Computed values

Q: What does PBE0-1/3 give for C30H18 (space group P21/c) (at 2 GPa)?
A: The computed smallest direct gap is 4.323 eV.

Q: What does TASK give for ordered In0.25Al0.75Se (space group P63mc)?
A: The computed smallest direct gap is 3.113 eV.